Calculated properties

Within DFT (r2SCAN), an O atom (bonded to 1 In, 1 Ga and 1 Zn; to 1 In, 1 Ga and 2 Zn without the defect; 2.57 Å from the defect) at an O vacancy (charge +2; the missing O was bonded to 1 In, 1 Ga and 1 Zn; nearest metals In at 2.1 Å, Zn at 2.2 Å, Ga at 2.4 Å, Zn at 2.9 Å and Zn at 3.0 Å) in glassy InGaZnO4 (remark: such values missed their lab check; a learned potential made the glass) is found to have a ¹⁷O quadrupole coupling constant (C_Q) of 2.26 MHz and an asymmetry parameter η of the electric field gradient tensor of 0.68.